Computed values

Calculations on the initial uptake of bis(acetylacetonato)dioxomolybdenum with no inhibitor on bare Mo(110) versus β-Si3N4(0001) with 6.0 OH and 6.0 NH per nm² (precursor at 10 Pa) with transition-state theory on r²SCAN+rVV10 (no better than guessing on published processes) (remark: this method missed its lab check on sticking probabilities; first steps on ideal surfaces, not a film's selectivity; the slab has a lower form; this approach missed its lab check on selectivity; uptake on Mo(110) may be too high) yield a base-10 logarithm of the Mo(110)-to-hydroxylated-Si3N4 uptake rate ratio at 150 °C of 0.2, a base-10 logarithm of the Mo(110)-to-hydroxylated-Si3N4 uptake rate ratio at 250 °C of 1.1 and a base-10 logarithm of the Mo(110)-to-hydroxylated-Si3N4 uptake rate ratio at 350 °C of 2.0.